Simulation summary

[r²SCAN] carbon in Fd-3m, (111) facet, reconstructed surface, 2.52 × 4.36 Å in-plane cell, 18.5 Å slab cut between planes separated by 1.54 Å, carbon site 0.01 Å deeper than the outermost atom: partial charge from Bader analysis = 0.00 e, nearest-neighbour C-C distance = 1.438 angstrom, local magnetic moment = 0.16 Bohr magnetons
[r²SCAN] BeSe in F-43m, (111) surface, 20.9 Å slab, with a stepped cut in a cell of 7.31 × 7.31 Å at 60°, on one of the slab's two faces, for the outermost Be atom (remark: may depend on the slab's thickness): Bader atomic charge (minimum of 2 unique values) = 1.61 e, Bader charge (higher of 2 distinct values) = 1.62 e, distance from beryllium to the closest selenium atom (lesser of 2 distinct values) = 2.107 angstrom, nearest-neighbor Be–Se distance (larger of 2 distinct values) = 2.109 angstrom
[r²SCAN] hafnium(IV) carbide in Fm-3m, (111) facet, 16.1 Å slab with stepped termination, surface cell a = 6.56 Å, b = 6.56 Å, γ = 60°, one of its two surfaces, Hf site at depth 1.79 Å from the outermost atom (remark: r2SCAN probably overstates the clean faces' magnetism; may depend on the slab's thickness): partial charge from Bader analysis = 1.69 e, nearest Hf–C separation = 2.239 angstrom, local magnetic moment = 0.22 Bohr magnetons
[r²SCAN] TaN in Fm-3m, (111) surface, 17.8 Å slab, cut between atomic planes 1.27 Å apart, with Ta outermost on one side and N on the other, reconstructed in a cell of 3.11 × 5.38 Å, on the side cut with Ta outermost, for the outermost N atom (remark: in r2SCAN the structure is unstable, or nearly so, even before it's strained; may depend on the slab's thickness; the slab may have begun to change phase, so it may depend on the thickness; the clean faces are a reconstruction, which may need heat to form; the slab has begun to turn into another phase): partial charge from Bader analysis = -1.50 e, nearest N–Ta separation = 1.954 angstrom
[r²SCAN] Nb in Im-3m, (211) surface, 16.2 Å slab, with a stepped cut in a cell of 2.86 × 9.34 Å, for the Nb atom 1.09 Å below the outermost atom (remark: r2SCAN probably overstates the clean faces' magnetism): partial charge from Bader analysis = -0.07 e, nearest-neighbour Nb-Nb distance = 2.675 angstrom
[r²SCAN] titanium(IV) oxide in P42/mnm, (001) facet, rutile-type, 17.7 Å slab, stepped cut in a 4.60 × 9.19 Å cell, Ti atom 1.47 Å below the outermost atom (remark: may depend on the slab's thickness): partial charge from Bader analysis = 2.29 e, nearest Ti–O separation = 1.816 angstrom
[r²SCAN] SrO in Fm-3m, (210) surface, 16.2 Å slab, with a stepped cut in a cell of 5.16 × 11.54 Å, for the Sr atom 1.05 Å below the outermost atom (remark: may depend on the slab's thickness): partial charge from Bader analysis = 1.53 e, nearest Sr–O separation = 2.409 angstrom